Simulation summary

HSE06 predicts that C10H6BrNO2 (space group P-1) has a theoretical energy gap of 2.49 eV.
r2SCAN gives monoclinic Sc3MgN (space group P2/m, #10) a ρ of 3.02 g/cm^3.